Calculated properties

1. NdRu3B2 (P6/mmm), temperature: 300: PET-OMat, anharmonic (SCPH), static frequency at 300 K, on a structure that the potential relaxed and DFT didn't static ω(Γ) of the lowest optical branch at T = 300 K (SCPH, MLIP) 67 cm^-1